First-principles data

crystal & symmetry & case & method & remark & defect formation energy [eV] \\
\hline
tetragonal AlBN$_{2}$ & #115 & neutral B vacancy defect, relative to the pure elements, supercell of 64 atoms & WC & doubtful: it includes the strain energy of another functional's geometry & 7.4 \\
rhombohedral NaLiNb$_{2}$O$_{6}$ & #146 & neutral Na interstitial, relative to the pure elements, supercell of 40 atoms & MACE-MPA-0 (machine-learned potential) & - & -0.4 \\
cubic Sr$_{2}$FeH$_{6}$ & #225 & neutral Fe vacancy defect, relative to the pure elements, supercell of 36 atoms & DFT (PBE) & - & 4.4 \\
LaIr3B2 & P6/mmm & neutral La vacancy, 36-atom cell, from the pure elements & PET-OMAD-S (machine-learned potential) & - & 3.6 \\
tetragonal Mn$_{2}$GaAlSn$_{2}$ & #99 & neutral antisite Sn on the Ga sublattice, relative to the pure elements, supercell of 24 atoms & SevenNet-l3i5 (machine-learned potential) & - & 0.6 \\
tetragonal Hf$_{3}$ZrN$_{4}$ & #123 & neutral antisite Zr on the Hf sublattice (site 2 of 2), relative to the pure elements, supercell of 32 atoms & DFT (r2SCAN) & doubtful: two programs disagree under PBEsol & 0.0 \\
Bi$_{2}$Sb$_{2}$SeTe$_{5}$ & - & neutral Bi vacancy defect in a sheet, relative to the pure elements, supercell of 20 atoms & DFT (LDA) & doubtful: it includes the strain energy of another functional's geometry & 2.1 \\
monoclinic ZrSn$_{3}$S$_{3}$Se$_{5}$ & #6 & neutral S vacancy defect (next to 1 Sn and 2 Zr), relative to the pure elements, supercell of 24 atoms & MACE-MPA-0+D3(BJ) (machine-learned potential) & - & 2.4 \\
tetragonal BaTiO3 & P4mm & neutral Ti-on-Ba antisite, 40-atom cell, from the pure elements & DFT (PBEsol) & doubtful: it includes the strain energy of another functional's geometry & 2.5 \\
TaMo2ReS8 & Pmm2 & neutral Mo interstitial, 24-atom cell, from the pure elements & vdW-DF2 & doubtful: it includes the strain energy of another functional's geometry & 3.5 \\
Si5C3 & P-43m & neutral Si vacancy (next to 4 Si), 32-atom cell, Si-rich & DFT (PBEsol) & doubtful & 1.5 \\
trigonal ZrTi$_{2}$N$_{3}$ & #164 & neutral antisite Ti on the Zr sublattice, relative to the pure elements, supercell of 24 atoms & MACE-MPA-0 (machine-learned potential) & - & 0.0 \\
tetragonal Sr$_{3}$CuFe$_{2}$O$_{6}$ & #123 & neutral O vacancy defect (next to 2 Fe), relative to the pure elements, supercell of 48 atoms & DFT (r2SCAN) & doubtful: it includes the strain energy of another functional's geometry & 4.9 \\
monoclinic Al$_{8}$P$_{3}$As$_{5}$ & #8 & neutral antisite As on the Al sublattice (site 1 of 8), relative to the pure elements, supercell of 32 atoms & MACE-MPA-0 (machine-learned potential) & - & 1.9 \\
TiTaSi4 & Amm2 & neutral Ti-on-Si antisite (site 3 of 4), 30-atom cell, from the pure elements & DFT (PBEsol) & - & 0.4 \\
Bi$_{3}$SbSe$_{3}$Te$_{3}$ & - & neutral Te vacancy defect (next to 5 Bi and 1 Sb) in a sheet, relative to the pure elements, supercell of 20 atoms & DFT (PBEsol) & - & 1.7 \\
trigonal Ti$_{4}$Cr$_{2}$CN & #164 & neutral N vacancy defect, relative to the pure elements, supercell of 32 atoms & DFT (PBE) & - & 3.6 \\
FeB-type TiSi & Pnma & neutral Ti vacancy, 32-atom cell, Ti-rich & DFT (LDA) & doubtful: it includes the strain energy of another functional's geometry & 3.6 \\
tetragonal WReO$_{6}$ & #123 & neutral H interstitial, relative to the pure elements, supercell of 32 atoms & DFT (PBE) & - & 1.8 \\
CuAu-ordered Ga$_{2}$PAs & - & neutral P vacancy defect, relative to the pure elements, supercell of 32 atoms & DFT (PBEsol) & - & 3.5 \\
trigonal WMoSTe$_{3}$ & #156 & neutral antisite W on the Te sublattice (site 2 of 3), relative to the pure elements, supercell of 24 atoms & DFT (PBE) & doubtful: it includes the strain energy of another functional's geometry & 4.8 \\
orthorhombic WMo$_{2}$Si$_{6}$ & #21 & neutral antisite Si on the W sublattice, relative to the pure elements, supercell of 36 atoms & DFT (PBE) & doubtful: it includes the strain energy of another functional's geometry & 4.4 \\
trigonal Cd$_{4}$Mg$_{2}$S$_{3}$Se$_{3}$ & #164 & neutral Mg vacancy defect, relative to the pure elements, supercell of 36 atoms & PET-OMat-S (machine-learned potential) & - & 3.7 \\
trigonal ZrTiVN$_{3}$ & #156 & neutral antisite Zr on the vanadium sublattice, relative to the pure elements, supercell of 24 atoms & MACE-MPA-0 (machine-learned potential) & - & -0.8 \\
Ni4GeSi3 & Pm & neutral Si vacancy (next to 6 Ni and 2 Si), 32-atom cell, from the pure elements & DFT (PBE) & - & 1.9 \\
monoclinic Ga$_{2}$Al$_{3}$P$_{4}$As & #8 & neutral Ga vacancy defect (site 1 of 2), relative to the pure elements, supercell of 30 atoms & PET-OMat-S (machine-learned potential) & - & 4.6 \\
tetragonal CaBe$_{2}$Ge$_{2}$ & #129 & neutral antisite Ca on the Ge sublattice (5-fold site), relative to the pure elements, supercell of 30 atoms & PET-OMat-S (machine-learned potential) & - & 3.3 \\
cubic MgAg$_{2}$Al & #225 & neutral Mg vacancy defect, relative to the pure elements, supercell of 32 atoms & DFT (PBE) & doubtful & 0.7 \\
In6P5Sb & P1 & neutral In vacancy (site 2 of 6), 36-atom cell, from the pure elements & rev-vdW-DF2 & doubtful: it includes the strain energy of another functional's geometry & 1.5 \\
stannite-type Cu$_{2}$FeGeS$_{4}$ & - & neutral Cu vacancy defect, relative to the pure elements, supercell of 32 atoms & DFT (PBE) & not the ground state & 0.5 \\
trigonal MgI$_{2}$O$_{6}$ & #143 & neutral O vacancy defect (next to 1 I and 1 Mg), relative to the pure elements, supercell of 27 atoms & PBE+D3(BJ) & doubtful & 2.0 \\
cubic Li$_{3}$Au & #225 & neutral Li vacancy defect (next to 4 Au and 4 Li), Au-rich environment, 32 atoms per supercell & MACE-MPA-0 (machine-learned potential) & - & -0.1 \\